Simulation summary

Calculations on the (101̄2) facet of BaZnCO₃F₂ in #176 (F termination above O) with r2SCAN yield an outward relaxation of surface F atoms relative to the slab center of -0.31 Å.

With r2SCAN+rVV10, we obtain for the (001) facet of SnAl₂Te in #122 (half a plane of Al termination above SnTe) an outward relaxation of surface Al atoms relative to the slab center of -2.13 Å.

With r2SCAN, we obtain for the (110) surface of GaIrO4 in I41md (ending in 2 O over GaIr) an outward relaxation of surface O atoms relative to the slab center of 0.12 Å.

Calculations on the (010) facet of AlTi₃N in #63 (half a plane of Al termination above 2 Ti) with r2SCAN yield an outward relaxation of surface Al atoms relative to the slab center of 0.05 Å.

Calculations on the (011̄2) facet of corundum-type V₂O₃ in #167 (O termination above V) with r2SCAN yield an outward relaxation of surface O atoms relative to the slab center of -0.06 Å.

With r2SCAN, we obtain for the (201̄) facet of V₄As₃ in #12 (half a plane of V termination above VAs) an outward relaxation of surface V atoms relative to the slab center of -0.34 Å.

Calculations on the (100) surface of HgGeSe in P21/m (ending in Hg over Se) with r2SCAN+rVV10 yield an outward relaxation of surface Hg atoms relative to the slab center of 0.57 Å.

With r2SCAN+rVV10, we obtain for the (100) facet of ZnHgTe₂ in #115 (half a plane of ZnTe termination above HgTe) an outward relaxation of surface Zn atoms relative to the slab center of -0.55 Å and an outward relaxation of surface Te atoms relative to the slab center of 0.24 Å.

With r2SCAN, we obtain for the (201) facet of SrBa₃O₄ in #65 (SrBa3O4 termination above SrBa3O4) an outward relaxation of surface Ba atoms relative to the slab center of 0.03 Å and an outward relaxation of surface Sr atoms relative to the slab center of -0.19 Å.

With r2SCAN, we obtain for the (100) facet of Pt₂LaGe₂ in #129 (Pt2LaGe2 termination above Pt2LaGe2) an outward relaxation of surface La atoms relative to the slab center of -0.14 Å.

With r2SCAN+rVV10, we obtain for the (101̄) facet of SnSbSe₃ in #11 (Se termination above Sb, Se, Se, Sn and Se) an outward relaxation of surface Se atoms relative to the slab center of -0.01 Å.

Calculations on the (101̄2) facet of Zr₄SiC₃ in #194 (half a plane of Zr termination above C, Si, half a plane of Zr, ZrC, half a plane of Zr, Zr, 2 C, C, Si, Zr, half a plane of Zr and ZrC) with r2SCAN yield an outward relaxation of surface Zr atoms relative to the slab center of -0.15 Å.

Calculations on the (001) facet of Ni₃Mo₂O₁₁Te in #12 (2 O termination above O) with r2SCAN+U yield an outward relaxation of surface O atoms relative to the slab center of -0.02 Å.

Calculations on the (10-14) surface of GaMoF6 in R-3 (ending in F over F and GaMoF2) with r2SCAN+U yield an outward relaxation of surface F atoms relative to the slab center of 0.07 Å.

Calculations on the (100) facet of tetragonal W₅Si₃ (W termination above Si) with r2SCAN yield an outward relaxation of surface W atoms relative to the slab center of -0.37 Å.

With r2SCAN, we obtain for the (001) facet of Pd₃CaBa₂O₆ in #69 (half a plane of Ba termination above 2 O) an outward relaxation of surface Ba atoms relative to the slab center of -0.33 Å.

Calculations on the (001) facet of HfCaSi₂O₇ in #5 (half a plane of O termination above Si) with r2SCAN yield an outward relaxation of surface O atoms relative to the slab center of 1.07 Å.

Calculations on the (001) surface of CuCd2(PO4)2 in P-1 (ending in O over O and Cd) with r2SCAN yield an outward relaxation of surface O atoms relative to the slab center of 0.01 Å.

With r2SCAN, we obtain for the (100) facet of Sn₂AuPtBa in #129 (Sn2AuPtBa termination above Sn2AuPtBa) an outward relaxation of surface Ba atoms relative to the slab center of 0.01 Å, an outward relaxation of surface Pt atoms relative to the slab center of -0.24 Å and an outward relaxation of surface Au atoms relative to the slab center of -0.17 Å.

Calculations on the (10-14) surface of ZrAl8C7 in R-3m (ending in half a plane of Al over C) with r2SCAN yield an outward relaxation of surface Al atoms relative to the slab center of -0.24 Å.

With r2SCAN, we obtain for the (100) facet of AgLaAs₂ in #57 (LaAs termination above Ag) an outward relaxation of surface As atoms relative to the slab center of -0.14 Å and an outward relaxation of surface La atoms relative to the slab center of -0.35 Å.

Calculations on the (110) facet of MoTi₇N₈ in #225 (half a plane of Ti₄N₄ termination above Ti₃MoN₄) with r2SCAN yield an outward relaxation of surface N atoms relative to the slab center of -0.09 Å and an outward relaxation of surface Ti atoms relative to the slab center of -0.24 Å.

Calculations on the (001) facet of MgTi₂O₁₀P₂ in #14 (Ti termination above 2 O) with r2SCAN yield an outward relaxation of surface Ti atoms relative to the slab center of -0.41 Å.

Calculations on the (130) surface of LaBiAl2O6 in Imm2 (ending in half a plane of LaO over O) with r2SCAN yield an outward relaxation of surface O atoms relative to the slab center of -0.06 Å and an outward relaxation of surface La atoms relative to the slab center of -0.19 Å.

With r2SCAN, we obtain for the (013) facet of PdAg₂O₂ in #71 (O termination above Ag) an outward relaxation of surface O atoms relative to the slab center of -0.33 Å.

Calculations on the (0001) surface of LaPdCu in P-6m2 (ending in half a plane of La over PdCu) with r2SCAN yield an outward relaxation of surface La atoms relative to the slab center of -0.37 Å.

With r2SCAN+rVV10, we obtain for the (01-12) surface of Rb3Au3Sb2 in R-3m (ending in half a plane of RbAu over Rb) an outward relaxation of surface Au atoms relative to the slab center of -0.06 Å and an outward relaxation of surface Rb atoms relative to the slab center of -0.25 Å.

Calculations on the (110) facet of GaO in #92 (O termination above GaO) with r2SCAN yield an outward relaxation of surface O atoms relative to the slab center of -0.05 Å.

Calculations on the (100) facet of pyrochlore Ir₂Y₂O₇ (half a plane of Y₂Ir₂ termination above O) with r2SCAN yield an outward relaxation of surface Y atoms relative to the slab center of -0.39 Å and an outward relaxation of surface Ir atoms relative to the slab center of -0.69 Å.

With r2SCAN, we obtain for the (001) facet of B19 PtTi (Pt termination above Ti) an outward relaxation of surface Pt atoms relative to the slab center of -0.17 Å.

Calculations on the (0001) facet of Be₂MgN₂ in #164 (Be termination above N) with r2SCAN yield an outward relaxation of surface Be atoms relative to the slab center of -0.08 Å.

With r2SCAN+rVV10, we obtain for the (103) facet of Sb₄Se₃S₃ in #11 (Se termination above S (out of SbS₂), SbSe, 2 Sb, SbS (out of SbS₂) and Se) an outward relaxation of surface Se atoms relative to the slab center of -0.10 Å.